Relaxed structures from a DFT study of the reaction O-H* + (O)2SiH(NMe2)* → (O)3SiH* + HNMe2 (later ligand exchange; following O-H* + SiH(NMe2)3 → O-SiH(NMe2)2* + HNMe2 and then O-H* + O-SiH(NMe2)2* → (O)2SiH(NMe2)* + HNMe2; the grafted Si is bonded to two O of the surface) on hydroxylated α-Al2O3(0001), with 15.3 bridging OH per nm²

They can include metastable forms, forms that only their symmetry keeps from distorting, and reference structures, such as a clean host or a free molecule. Many lattices were held, and may come from another functional. Learned potentials proposed many of the starting structures, and made any amorphous part.

A slab (49 Al, 4 C, 33 H, 2 N, 84 O and 1 Si atoms), relaxed in r2SCAN+rVV10 with the first 35 atoms held:
173
Lattice="12.5758 0 0 -6.2879 10.891 0 0 0 22.5" pbc="T T F"
Al 0.001 0 6
Al 8.085 1.556 6
Al 3.594 3.112 6
Al -0.897 4.668 6
Al 7.187 6.224 6
Al 2.696 7.78 6
Al -1.796 9.335 6
O 11.002 0.59 6.137
O 1.299 1.069 6.137
O 3.871 1.453 6.137
O 6.511 2.146 6.137
O 9.383 2.625 6.137
O -0.621 3.009 6.137
O 2.019 3.702 6.137
O 4.892 4.181 6.137
O 7.464 4.565 6.137
O -2.472 5.258 6.137
O 0.401 5.737 6.137
O 2.972 6.121 6.137
O 5.612 6.814 6.137
O -4.091 7.293 6.137
O -1.519 7.677 6.137
O 1.121 8.369 6.137
O 3.994 8.848 6.137
O 6.565 9.233 6.137
O -3.37 9.925 6.137
O -0.498 10.404 6.137
O 2.074 10.789 6.137
Al 5.391 1.038 7.002
Al 0.899 2.594 7.002
Al 8.984 4.149 7.002
Al 4.492 5.705 7.002
Al 0.001 7.261 7.002
Al -4.491 8.817 7.002
Al 3.594 10.373 7.002
Al 2.695 0.519 7.278
Al 10.78 2.075 7.279
Al 6.289 3.631 7.278
Al 1.798 5.187 7.28
Al -2.695 6.742 7.278
Al 5.39 8.299 7.28
Al 0.899 9.855 7.277
O 4.277 0.066 8.277
O 6.789 0.559 8.276
O 9.599 0.932 8.278
O -0.214 1.622 8.277
O 2.297 2.115 8.276
O 5.108 2.487 8.277
O 7.869 3.178 8.278
O 10.38 3.671 8.274
O 0.618 4.046 8.278
O 3.377 4.735 8.282
O 5.888 5.226 8.274
O 8.699 5.6 8.276
O -1.112 6.289 8.279
O 1.398 6.784 8.277
O 4.204 7.152 8.283
O 6.97 7.846 8.277
O -3.094 8.338 8.275
O -0.281 8.71 8.277
O 2.477 9.403 8.277
O 4.991 9.895 8.275
O -4.774 10.267 8.277
Al 8.087 1.555 9.149
Al 3.595 3.11 9.149
Al -0.896 4.665 9.147
Al 7.184 6.221 9.147
Al 2.693 7.782 9.149
Al -1.795 9.333 9.145
Al 0.002 0.001 9.15
Al 5.39 1.036 9.605
Al 0.898 2.596 9.609
Al 8.982 4.15 9.605
Al 4.482 5.705 9.612
Al -0.001 7.26 9.607
Al -4.495 8.819 9.605
Al 3.593 10.374 9.606
O -0.627 3.234 10.446
O 8.362 0.12 10.46
O 11.188 0.479 10.465
O 1.113 0.966 10.462
O 3.873 1.673 10.458
O 6.699 2.03 10.463
O 9.196 2.52 10.462
O 2.21 3.583 10.467
O 4.71 4.073 10.46
O 7.464 4.789 10.458
O -2.286 5.146 10.459
O 0.221 5.643 10.473
O 2.948 6.334 10.481
O 5.799 6.7 10.458
O 8.296 7.187 10.457
O -1.524 7.9 10.455
O 1.306 8.251 10.472
O 3.804 8.742 10.45
O 6.565 9.46 10.458
O -3.186 9.814 10.461
O -0.683 10.297 10.46
Al 2.696 0.518 11.382
Al 10.782 2.079 11.38
Al 6.297 3.628 11.378
Al 1.795 5.162 11.424
Al -2.702 6.739 11.373
Al 5.396 8.303 11.381
Al 0.904 9.85 11.379
Al 12.555 0.028 11.721
Al 8.066 1.572 11.717
Al 3.584 3.122 11.712
Al -0.912 4.69 11.709
Al 7.16 6.246 11.715
Al 2.684 7.783 11.711
Al -1.821 9.355 11.708
O 0.616 4.223 12.548
O 4.245 7.329 12.509
O -0.277 8.868 12.548
O 6.945 0.432 12.606
H 4.828 0.596 12.641
O 9.608 1.102 12.563
O -0.42 1.554 12.621
O 2.46 1.997 12.608
H 0.325 2.183 12.643
O 5.126 2.645 12.557
O 7.666 3.094 12.624
O -2.041 3.563 12.604
H 8.424 3.706 12.645
O 3.199 4.644 12.618
O 6.047 5.105 12.606
H 3.94 5.277 12.601
O 8.704 5.768 12.559
O -1.323 6.223 12.613
H -0.611 6.885 12.581
O 6.775 7.771 12.619
O -2.946 8.224 12.597
H 7.536 8.378 12.635
O 2.276 9.307 12.623
O 5.145 9.784 12.606
O -4.766 10.441 12.563
O -2.215 10.872 12.622
H 3.036 9.917 12.653
O 1.638 6.675 12.752
H 7.345 0.143 13.43
H 2.861 1.7 13.43
H -1.621 3.274 13.42
H 6.463 4.814 13.423
H 4.267 7.533 13.447
H -2.556 7.944 13.43
H 5.546 9.462 13.419
H 9.778 1.37 13.467
H 5.306 2.899 13.463
H 0.708 4.552 13.477
H 8.868 6.038 13.463
H -0.124 9.11 13.463
H -4.601 10.701 13.469
Si 1.61 6.747 14.381
H 0.642 7.782 14.814
H 2.652 4.008 14.874
H 4.18 5.442 14.874
N 0.969 5.247 15.023
H -0.964 6.046 15.247
H 5.168 6.864 15.193
N 3.084 7.218 15.151
H 4.102 9.064 15.345
C 1.811 4.178 15.547
C 4.221 6.364 15.455
H 2.346 9.151 15.511
H 1.229 3.248 15.587
H -0.805 4.343 15.688
C -0.306 5.321 15.728
C 3.218 8.538 15.741
H 4.27 6.112 16.525
H 2.182 4.388 16.561
H -0.189 5.589 16.79
H 3.329 8.482 16.835

A slab (49 Al, 4 C, 33 H, 2 N, 84 O and 1 Si atoms), relaxed in r2SCAN+rVV10 with the first 35 atoms held:
173
Lattice="12.5758 0 0 -6.2879 10.891 0 0 0 22.5" pbc="T T F"
Al 0.001 0 6
Al 8.085 1.556 6
Al 3.594 3.112 6
Al -0.897 4.668 6
Al 7.187 6.224 6
Al 2.696 7.78 6
Al -1.796 9.335 6
O 11.002 0.59 6.137
O 1.299 1.069 6.137
O 3.871 1.453 6.137
O 6.511 2.146 6.137
O 9.383 2.625 6.137
O -0.621 3.009 6.137
O 2.019 3.702 6.137
O 4.892 4.181 6.137
O 7.464 4.565 6.137
O -2.472 5.258 6.137
O 0.401 5.737 6.137
O 2.972 6.121 6.137
O 5.612 6.814 6.137
O -4.091 7.293 6.137
O -1.519 7.677 6.137
O 1.121 8.369 6.137
O 3.994 8.848 6.137
O 6.565 9.233 6.137
O -3.37 9.925 6.137
O -0.498 10.404 6.137
O 2.074 10.789 6.137
Al 5.391 1.038 7.002
Al 0.899 2.594 7.002
Al 8.984 4.149 7.002
Al 4.492 5.705 7.002
Al 0.001 7.261 7.002
Al -4.491 8.817 7.002
Al 3.594 10.373 7.002
Al 2.696 0.519 7.278
Al 10.78 2.075 7.279
Al 6.289 3.631 7.278
Al 1.797 5.188 7.279
Al -2.694 6.743 7.278
Al 5.391 8.299 7.279
Al 0.898 9.855 7.278
O 4.276 0.066 8.278
O 6.788 0.559 8.277
O 9.598 0.932 8.279
O -0.215 1.624 8.279
O 2.296 2.115 8.275
O 5.108 2.488 8.277
O 7.87 3.177 8.28
O 10.381 3.67 8.275
O 0.617 4.046 8.279
O 3.377 4.736 8.281
O 5.889 5.225 8.273
O 8.701 5.599 8.277
O -1.111 6.287 8.279
O 1.398 6.783 8.276
O 4.204 7.153 8.282
O 6.97 7.847 8.276
O -3.095 8.339 8.273
O -0.281 8.71 8.277
O 2.478 9.404 8.277
O 4.991 9.895 8.276
O -4.774 10.268 8.276
Al 0.002 0 9.149
Al 3.596 3.11 9.147
Al -0.897 4.666 9.146
Al 7.185 6.221 9.145
Al 2.69 7.784 9.147
Al 8.085 1.553 9.153
Al -1.795 9.332 9.151
Al 5.39 1.034 9.608
Al 0.899 2.594 9.606
Al 8.981 4.147 9.605
Al 4.484 5.708 9.61
Al 0 7.267 9.608
Al -4.491 8.819 9.603
Al 3.59 10.375 9.608
O 5.806 6.699 10.45
O -1.534 7.893 10.442
O 8.362 0.119 10.467
O 11.188 0.479 10.465
O 1.112 0.965 10.462
O 3.871 1.678 10.459
O 6.698 2.034 10.463
O 9.199 2.52 10.466
O -0.621 3.237 10.456
O 2.207 3.586 10.462
O 4.707 4.077 10.461
O 7.465 4.787 10.46
O -2.285 5.143 10.46
O 0.224 5.644 10.48
O 2.947 6.339 10.474
O 8.296 7.187 10.456
O 1.315 8.257 10.466
O 3.809 8.741 10.452
O 6.567 9.459 10.455
O -3.187 9.811 10.464
O -0.688 10.294 10.459
Al 2.697 0.515 11.381
Al 10.784 2.076 11.383
Al 6.292 3.628 11.379
Al 1.805 5.174 11.4
Al -2.701 6.742 11.367
Al 5.402 8.301 11.374
Al 0.893 9.851 11.399
Al 12.555 0.02 11.72
Al 8.067 1.573 11.724
Al 3.576 3.125 11.711
Al -0.916 4.688 11.71
Al 7.165 6.244 11.71
Al 2.691 7.797 11.709
Al -1.814 9.354 11.723
O 0.629 4.231 12.549
H -0.591 6.868 12.53
O 4.252 7.312 12.483
O -0.275 8.906 12.524
O 6.927 0.453 12.585
H 4.83 0.585 12.644
O 9.611 1.105 12.569
O -0.417 1.547 12.622
O 2.448 2.001 12.607
H 0.346 2.151 12.636
O 5.116 2.663 12.565
O 7.666 3.1 12.625
O -2.031 3.561 12.613
H 8.422 3.715 12.642
O 3.172 4.647 12.614
O 6.051 5.111 12.615
H 3.918 5.271 12.626
O 8.709 5.768 12.56
O -1.314 6.223 12.605
O 6.774 7.767 12.618
O -2.942 8.217 12.602
H 7.531 8.379 12.64
O 2.292 9.316 12.633
O 5.141 9.778 12.597
H 3.044 9.937 12.636
O -4.768 10.436 12.562
O -2.227 10.88 12.62
O 1.616 6.723 12.752
H 2.86 1.701 13.422
H -1.614 3.261 13.426
H 6.493 4.799 13.411
H 4.393 7.323 13.428
H -2.544 7.939 13.432
H -0.025 8.638 13.437
H 5.513 9.456 13.422
H 7.196 0.148 13.454
H 9.768 1.381 13.473
H 5.272 2.947 13.466
H 0.81 4.442 13.469
H 8.859 6.065 13.459
H -4.603 10.699 13.468
Si 1.622 6.745 14.381
H 1.089 5.444 14.862
H 3.551 8.937 14.913
N 0.469 7.939 14.971
H 1.671 9.658 15.049
H -1.087 6.519 15.065
H 4.807 5.579 15.184
N 3.144 6.884 15.178
H 4.962 7.94 15.284
H 3.24 4.793 15.396
C 3.891 8.086 15.504
C -0.735 7.402 15.604
H -1.53 8.161 15.576
C 0.877 9.178 15.621
C 3.815 5.684 15.651
H 0.022 9.866 15.656
H 3.822 8.343 16.571
H 3.958 5.712 16.742
H -0.573 7.135 16.66
H 1.226 9.024 16.654

A slab (49 Al, 4 C, 33 H, 2 N, 84 O and 1 Si atoms), relaxed in r2SCAN+rVV10 with the first 35 atoms held:
173
Lattice="12.5758 0 0 -6.2879 10.891 0 0 0 22.5" pbc="T T F"
Al 0.001 0 6
Al 8.085 1.556 6
Al 3.594 3.112 6
Al -0.897 4.668 6
Al 7.187 6.224 6
Al 2.696 7.78 6
Al -1.796 9.335 6
O 11.002 0.59 6.137
O 1.299 1.069 6.137
O 3.871 1.453 6.137
O 6.511 2.146 6.137
O 9.383 2.625 6.137
O -0.621 3.009 6.137
O 2.019 3.702 6.137
O 4.892 4.181 6.137
O 7.464 4.565 6.137
O -2.472 5.258 6.137
O 0.401 5.737 6.137
O 2.972 6.121 6.137
O 5.612 6.814 6.137
O -4.091 7.293 6.137
O -1.519 7.677 6.137
O 1.121 8.369 6.137
O 3.994 8.848 6.137
O 6.565 9.233 6.137
O -3.37 9.925 6.137
O -0.498 10.404 6.137
O 2.074 10.788 6.137
Al 5.39 1.038 7.002
Al 0.899 2.594 7.002
Al 8.984 4.149 7.002
Al 4.492 5.705 7.002
Al 0.001 7.261 7.002
Al -4.49 8.817 7.002
Al 3.594 10.373 7.002
Al 2.695 0.519 7.279
Al 10.78 2.075 7.279
Al 6.289 3.631 7.279
Al 1.797 5.187 7.28
Al -2.695 6.742 7.278
Al 5.39 8.299 7.28
Al 0.899 9.854 7.278
O 4.277 0.066 8.278
O 6.788 0.559 8.276
O 9.599 0.932 8.278
O -0.214 1.623 8.277
O 2.297 2.115 8.276
O 5.107 2.487 8.277
O 7.869 3.178 8.279
O 10.38 3.671 8.274
O 0.618 4.046 8.278
O 3.376 4.735 8.283
O 5.888 5.226 8.274
O 8.699 5.6 8.276
O -1.112 6.289 8.279
O 1.398 6.784 8.278
O 4.204 7.152 8.284
O 6.969 7.847 8.278
O -3.094 8.338 8.275
O -0.281 8.71 8.278
O 2.476 9.403 8.278
O 4.991 9.895 8.276
O -4.774 10.267 8.277
Al 8.087 1.555 9.149
Al 3.594 3.11 9.149
Al -0.896 4.665 9.148
Al 7.184 6.221 9.147
Al -1.795 9.332 9.145
Al 0.002 0.001 9.15
Al 2.692 7.782 9.151
Al 5.39 1.036 9.605
Al 0.898 2.596 9.609
Al 8.981 4.15 9.605
Al 4.481 5.706 9.614
Al -0.001 7.259 9.607
Al -4.496 8.819 9.605
Al 3.593 10.374 9.607
O -0.628 3.234 10.446
O 8.362 0.119 10.461
O 11.188 0.479 10.465
O 1.113 0.965 10.462
O 3.873 1.673 10.458
O 6.699 2.03 10.463
O 9.196 2.52 10.461
O 2.209 3.583 10.468
O 4.71 4.073 10.461
O 7.464 4.789 10.458
O -2.286 5.146 10.459
O 0.221 5.643 10.474
O 2.948 6.334 10.484
O 5.798 6.7 10.459
O 8.296 7.187 10.457
O -1.525 7.9 10.455
O 1.306 8.25 10.475
O 3.804 8.742 10.452
O 6.564 9.461 10.458
O -3.186 9.814 10.461
O -0.683 10.297 10.46
Al 2.696 0.517 11.383
Al 10.782 2.079 11.38
Al 6.296 3.627 11.378
Al 1.794 5.161 11.426
Al -2.702 6.738 11.374
Al 5.395 8.304 11.383
Al 0.904 9.85 11.38
Al 12.555 0.028 11.721
Al 8.066 1.572 11.718
Al 3.584 3.121 11.712
Al -0.912 4.69 11.709
Al 7.159 6.246 11.715
Al 2.684 7.782 11.714
Al -1.821 9.355 11.708
O 0.615 4.223 12.549
O 4.245 7.329 12.512
O -0.277 8.868 12.549
O 6.945 0.432 12.606
H 4.827 0.596 12.641
O 9.608 1.102 12.564
O -0.42 1.555 12.62
O 2.459 1.997 12.608
H 0.325 2.184 12.642
O 5.126 2.644 12.557
O 7.665 3.094 12.624
O -2.042 3.564 12.604
H 8.423 3.706 12.645
O 3.199 4.642 12.62
O 6.046 5.105 12.606
H 3.939 5.275 12.601
O 8.703 5.768 12.559
O -1.323 6.223 12.613
H -0.612 6.885 12.582
O 6.775 7.772 12.619
O -2.946 8.224 12.597
H 7.536 8.379 12.635
O 2.276 9.307 12.626
O 5.144 9.785 12.606
O -4.766 10.44 12.563
O -2.216 10.872 12.622
H 3.037 9.916 12.656
O 1.639 6.673 12.758
H 7.346 0.142 13.431
H 2.86 1.7 13.43
H -1.622 3.275 13.42
H 6.462 4.814 13.423
H -2.557 7.945 13.431
H 5.542 9.464 13.421
H 9.778 1.372 13.467
H 5.306 2.898 13.462
H 0.703 4.549 13.48
H 8.866 6.039 13.463
H 4.264 7.533 13.451
H -0.123 9.11 13.464
H -4.602 10.702 13.469
Si 1.612 6.742 14.387
H 4.18 5.417 14.844
H 0.657 7.788 14.822
H 2.633 4.003 14.904
N 0.951 5.247 15.027
H -0.981 6.052 15.23
H 5.173 6.826 15.206
N 3.092 7.19 15.161
C 4.223 6.323 15.449
H 4.115 9.02 15.448
H 1.205 3.255 15.621
C 1.788 4.184 15.57
H 2.356 9.111 15.587
H -0.822 4.36 15.715
C -0.323 5.339 15.73
C 3.221 8.484 15.807
H 4.262 6.042 16.512
H 2.156 4.407 16.583
H -0.206 5.634 16.785
H 3.314 8.384 16.899

A slab (49 Al, 4 C, 33 H, 2 N, 84 O and 1 Si atoms), relaxed in r2SCAN+rVV10 with the first 35 atoms held:
173
Lattice="12.5758 0 0 -6.2879 10.891 0 0 0 22.5" pbc="T T F"
Al 0.001 0 6
Al 8.085 1.556 6
Al 3.594 3.112 6
Al -0.897 4.668 6
Al 7.187 6.224 6
Al 2.696 7.78 6
Al -1.796 9.335 6
O 11.002 0.59 6.137
O 1.299 1.069 6.137
O 3.871 1.453 6.137
O 6.511 2.146 6.137
O 9.383 2.625 6.137
O -0.621 3.009 6.137
O 2.019 3.702 6.137
O 4.892 4.181 6.137
O 7.464 4.565 6.137
O -2.472 5.258 6.137
O 0.401 5.737 6.137
O 2.972 6.121 6.137
O 5.612 6.814 6.137
O -4.091 7.293 6.137
O -1.519 7.677 6.137
O 1.121 8.369 6.137
O 3.994 8.848 6.137
O 6.565 9.233 6.137
O -3.37 9.925 6.137
O -0.498 10.404 6.137
O 2.074 10.789 6.137
Al 5.391 1.038 7.002
Al 0.899 2.594 7.002
Al 8.984 4.149 7.002
Al 4.492 5.705 7.002
Al 0.001 7.261 7.002
Al -4.491 8.817 7.002
Al 3.594 10.373 7.002
Al 2.696 0.519 7.278
Al 10.78 2.075 7.279
Al 6.289 3.631 7.279
Al 1.797 5.187 7.279
Al -2.694 6.743 7.278
Al 5.39 8.299 7.28
Al 0.899 9.855 7.278
O 4.276 0.066 8.277
O 6.789 0.559 8.276
O 9.6 0.933 8.278
O -0.215 1.623 8.278
O 2.297 2.114 8.274
O 5.108 2.487 8.276
O 7.87 3.178 8.279
O 10.38 3.671 8.275
O 0.617 4.045 8.277
O 3.377 4.737 8.283
O 5.889 5.226 8.274
O 8.7 5.6 8.277
O -1.112 6.288 8.278
O 1.399 6.782 8.276
O 4.204 7.152 8.285
O 6.969 7.846 8.278
O -3.095 8.339 8.274
O -0.282 8.71 8.277
O 2.479 9.404 8.277
O 4.991 9.894 8.277
O -4.774 10.267 8.277
Al 0.002 0 9.149
Al 3.596 3.109 9.147
Al -0.896 4.666 9.147
Al 7.185 6.222 9.146
Al 8.087 1.555 9.152
Al 2.691 7.784 9.151
Al -1.797 9.333 9.151
Al 5.391 1.036 9.606
Al 0.899 2.594 9.605
Al 8.982 4.149 9.606
Al 4.483 5.706 9.611
Al -0.002 7.265 9.605
Al -4.492 8.82 9.605
Al 3.592 10.374 9.608
O -0.624 3.235 10.45
O -1.532 7.893 10.446
O 8.363 0.122 10.461
O 11.189 0.479 10.465
O 1.114 0.965 10.462
O 3.874 1.676 10.458
O 6.699 2.034 10.463
O 9.198 2.521 10.464
O 2.212 3.582 10.456
O 4.71 4.075 10.459
O 7.465 4.79 10.46
O -2.285 5.144 10.465
O 0.221 5.643 10.471
O 2.951 6.34 10.488
O 5.798 6.7 10.458
O 8.294 7.187 10.458
O 1.314 8.253 10.461
O 3.807 8.739 10.457
O 6.565 9.459 10.458
O -3.185 9.812 10.464
O -0.687 10.295 10.457
Al 2.701 0.516 11.38
Al 10.783 2.078 11.38
Al 6.294 3.628 11.38
Al 1.799 5.163 11.397
Al -2.702 6.74 11.371
Al 5.394 8.301 11.377
Al 0.898 9.854 11.384
Al 12.556 0.025 11.718
Al 8.067 1.574 11.723
Al 3.58 3.127 11.711
Al -0.906 4.686 11.712
Al 7.162 6.245 11.712
Al 2.676 7.789 11.719
Al -1.808 9.354 11.723
O 0.636 4.214 12.532
H -0.593 6.879 12.521
O 4.235 7.321 12.529
O -0.264 8.895 12.518
O 6.935 0.447 12.591
H 4.837 0.583 12.646
O 9.612 1.106 12.564
O -0.416 1.551 12.621
O 2.46 1.997 12.611
H 0.337 2.17 12.634
O 5.12 2.658 12.562
O 7.666 3.1 12.625
O -2.029 3.563 12.613
H 8.422 3.714 12.647
O 3.18 4.653 12.605
O 6.047 5.11 12.61
H 3.924 5.28 12.619
O 8.706 5.772 12.567
O -1.308 6.225 12.613
O 6.768 7.768 12.62
O -2.943 8.222 12.597
H 7.522 8.385 12.637
O 2.284 9.316 12.617
O 5.143 9.781 12.603
H 3.042 9.928 12.637
O -4.767 10.439 12.564
O -2.22 10.877 12.623
O 1.575 6.698 12.744
H 7.259 0.127 13.437
H 2.891 1.689 13.413
H -1.602 3.256 13.419
H 0.872 4.467 13.447
H 6.466 4.813 13.422
H -2.563 7.968 13.441
H 0.053 8.727 13.429
H 5.535 9.477 13.426
H 9.771 1.374 13.47
H 5.285 2.928 13.466
H 8.843 6.08 13.464
H 4.402 7.484 13.457
H -4.605 10.717 13.467
Si 1.59 6.722 14.374
H -0.929 5.156 14.894
H 2.953 7.013 14.876
H -1.297 7.122 14.956
N 0.599 8.027 14.998
N 1.171 5.181 15.065
H 2.263 9.301 15.185
H 2.123 3.321 15.31
H 3.212 4.708 15.277
H -0.197 3.637 15.416
H -1.287 8.823 15.45
C -0.139 4.732 15.515
C -0.747 7.869 15.53
H 0.7 10.053 15.543
C 2.24 4.365 15.631
C 1.292 9.133 15.651
H -0.334 4.977 16.569
H -0.755 7.571 16.59
H 2.228 4.391 16.731
H 1.434 8.96 16.729

A slab (49 Al, 2 C, 26 H, 1 N, 84 O and 1 Si atoms), relaxed in r2SCAN+rVV10 with the first 35 atoms held:
163
Lattice="12.5758 0 0 -6.2879 10.891 0 0 0 22.5" pbc="T T F"
Al 0.001 0 6
Al 8.085 1.556 6
Al 3.594 3.112 6
Al -0.897 4.668 6
Al 7.187 6.224 6
Al 2.696 7.78 6
Al -1.796 9.335 6
O 11.002 0.59 6.137
O 1.299 1.069 6.137
O 3.871 1.453 6.137
O 6.511 2.146 6.137
O 9.383 2.625 6.137
O -0.621 3.009 6.137
O 2.019 3.702 6.137
O 4.892 4.181 6.137
O 7.464 4.565 6.137
O -2.472 5.258 6.137
O 0.401 5.737 6.137
O 2.972 6.121 6.137
O 5.612 6.814 6.137
O -4.091 7.293 6.137
O -1.519 7.677 6.137
O 1.121 8.369 6.137
O 3.994 8.848 6.137
O 6.565 9.233 6.137
O -3.37 9.925 6.137
O -0.498 10.404 6.137
O 2.074 10.789 6.137
Al 5.391 1.038 7.002
Al 0.899 2.594 7.002
Al 8.984 4.149 7.002
Al 4.492 5.705 7.002
Al 0.001 7.261 7.002
Al -4.491 8.817 7.002
Al 3.594 10.373 7.002
Al 2.696 0.52 7.279
Al 10.778 2.074 7.277
Al 6.289 3.631 7.28
Al 1.799 5.186 7.278
Al -2.696 6.742 7.277
Al 5.391 8.298 7.279
Al 0.9 9.856 7.278
O 4.278 0.068 8.282
O 6.788 0.558 8.277
O 9.598 0.93 8.275
O -0.213 1.62 8.273
O 2.298 2.117 8.282
O 5.108 2.489 8.281
O 7.867 3.177 8.276
O 10.377 3.671 8.267
O 0.618 4.046 8.28
O 3.376 4.733 8.286
O 5.886 5.224 8.277
O 8.698 5.6 8.274
O -1.115 6.291 8.274
O 1.4 6.783 8.281
O 4.203 7.151 8.28
O 6.973 7.847 8.274
O -3.09 8.34 8.275
O -0.279 8.711 8.282
O 2.475 9.4 8.28
O 4.991 9.893 8.274
O -4.77 10.269 8.274
Al -0.908 4.663 9.138
Al -6.284 10.889 9.143
Al 8.085 1.556 9.151
Al 3.602 3.106 9.16
Al 7.187 6.223 9.154
Al 2.696 7.781 9.153
Al -1.794 9.337 9.152
Al 5.394 1.038 9.615
Al 0.892 2.59 9.603
Al 8.971 4.149 9.608
Al 4.493 5.701 9.609
Al -0.007 7.271 9.6
Al -4.484 8.816 9.602
Al 3.59 10.374 9.605
O -0.639 3.232 10.43
O 0.203 5.646 10.449
O 5.801 6.713 10.441
O 6.574 9.468 10.443
O 8.361 0.116 10.459
O 11.19 0.476 10.457
O 1.117 0.969 10.46
O 3.878 1.679 10.473
O 6.693 2.035 10.468
O 9.196 2.515 10.452
O 2.215 3.584 10.475
O 4.686 4.08 10.486
O 7.459 4.788 10.457
O -2.291 5.148 10.454
O 2.963 6.324 10.485
O 8.301 7.187 10.456
O -1.52 7.902 10.46
O 1.31 8.233 10.49
O 3.806 8.736 10.452
O -3.178 9.814 10.463
O -0.675 10.291 10.467
Al 1.751 5.159 11.31
Al 5.418 8.311 11.347
Al 2.704 0.515 11.382
Al 10.775 2.073 11.374
Al 6.29 3.639 11.417
Al -2.7 6.743 11.383
Al 0.914 9.845 11.391
Al -0.016 0.032 11.712
Al 8.061 1.579 11.717
Al 3.583 3.131 11.75
Al -0.943 4.685 11.704
Al 7.17 6.231 11.729
Al 2.693 7.782 11.732
Al -1.806 9.351 11.721
O 0.599 4.207 12.483
O 8.716 5.762 12.544
O 4.281 7.336 12.533
O 6.943 0.429 12.6
O 9.606 1.094 12.555
O -0.422 1.552 12.612
O 2.46 1.981 12.619
H 0.323 2.179 12.622
O 5.115 2.673 12.606
O 7.658 3.091 12.611
O 10.524 3.551 12.598
O 6.057 5.11 12.605
H 5.164 5.483 12.627
O -1.321 6.212 12.613
H -0.59 6.853 12.631
O 6.78 7.778 12.596
O -2.943 8.226 12.598
H 7.546 8.377 12.621
O -0.262 8.85 12.57
O 2.288 9.305 12.626
O 5.154 9.782 12.592
H 3.037 9.927 12.65
O -4.764 10.438 12.556
O -2.207 10.87 12.628
H 4.835 0.597 12.661
H 8.386 3.73 12.676
O 3.182 4.606 12.744
O 1.733 6.601 12.776
H 7.325 0.174 13.445
H 2.895 1.659 13.415
H 5.341 3.078 13.448
H -1.646 3.268 13.423
H 4.452 7.65 13.422
H -2.582 7.932 13.438
H 5.574 9.487 13.406
H 9.77 1.363 13.459
H 0.737 4.337 13.453
H 8.84 5.943 13.476
H -0.099 9.131 13.472
H -4.603 10.698 13.463
Si 2.597 5.671 13.806
H 3.599 6.322 14.682
N 1.471 4.91 14.913
H 0.158 6.542 14.946
H 2.703 3.237 15.191
C 0.577 5.807 15.636
C 2.031 3.876 15.771
H -0.255 5.239 16.07
H 1.232 3.244 16.178
H 1.087 6.336 16.458
H 2.597 4.292 16.621
